Crystal  Symmetry  Case  Method  Remark  Specific surface energy [J m-2]
Sc₂IrAg  Fm-3m, #225  (110)-oriented surface, d_slab = 6.9 Å  HSE06  doubtful: it includes the strain energy of another functional's geometry  1.42
Zr₄C₂TeSe  P-6m2, #187  (11-20)-oriented surface, d_slab = 5.2 Å  HSE06  doubtful: it includes the strain energy of another functional's geometry  1.87
LuNiAl₂  Cmcm, #63  (110)-oriented surface, d_slab = 11.1 Å  r2SCAN+rVV10  -  2.12
strontium monofluorophosphate  P2₁/c, #14  (001)-oriented surface, d_slab = 10.3 Å  r2SCAN+D3(BJ)-ATM  -  0.48
Ru₂NiAl₃  P4/mmm, #123  (110)-oriented surface, d_slab = 4.2 Å  PET-OMat-S (machine-learned potential)  -  2.05
Pd5AgZn4  P4/mmm  (110) surface, 8.2 Å film  r2SCAN  -  1.43
SrHfPt  P4/nmm, #129  (100)-oriented surface, d_slab = 11.7 Å  MS0  doubtful: it includes the strain energy of another functional's geometry  1.20
In₂Te  C2/m, #12  (100)-oriented surface, d_slab = 12.9 Å  HSE06  doubtful: it includes the strain energy of another functional's geometry  0.26
Cs₂SnBr₄I₂  I4/mmm, #139  (100)-oriented surface, d_slab = 7.9 Å  GAM  doubtful: it includes the strain energy of another functional's geometry  0.09
Hf₂ZrNbN₄  I-4m2, #119  (100)-oriented surface, d_slab = 9.0 Å  HSE06  doubtful: it includes the strain energy of another functional's geometry  1.54
ordered Sc₀.₂In₀.₈N  I4/m, #87  (100)-oriented surface, d_slab = 10.9 Å  r2SCAN  -  1.32
Sc₄AuGa₃  P4/mmm, #123  (110)-oriented surface, d_slab = 9.4 Å  PBEsol  -  1.31
L12 Ni₃In  -  (311)-oriented surface, d_slab = 4.4 Å  r2SCAN  doubtful  1.62
MgPbSnS₃  P3m1, #156  (11-20)-oriented surface, d_slab = 4.0 Å  SCAN+rVV10  doubtful: it includes the strain energy of another functional's geometry  0.25
AgCuAu₂Sn₂  Cmme, #67  (110)-oriented surface, d_slab = 8.0 Å  PBEsol  -  0.71
CaAg₂Ga  R-3m, #166  (11-20)-oriented surface, d_slab = 11.3 Å  LDA  doubtful: it includes the strain energy of another functional's geometry  1.19